Simulation summary

formula & case & functional & minimum S–Ir separation [Å] & Bader charge on the sulfur solute [e] & normal expansion relative to the clean grain boundary [Å] \\
\hline
fcc Ir Σ9 (221)[11̄0] symmetrical tilt grain boundary containing S & substituting for Ir, 2.25 solute atoms per nm² & r²SCAN & 2.27 & -0.19 & 0.03 \\